DFT results

At the rev-vdW-DF2 level, HgO (mercuric oxide) [I4/mmm, tetragonal] shows a theoretical density of 12.28 g cm⁻³. Experiment gives HgO (Pnma) a density of 11.3 g/cm³. According to r²SCAN+rVV10, TiSnNbS6 [P-31c, trigonal] has a theoretical density of 3.943 g cm⁻³, an average nearest-neighbor distance of 2.469 Å, an a-axis length of 6.189 Å, a lattice parameter c of 11.47 Å and an avg. NN distance at the Nb site (6 neighbors) of 2.474 Å.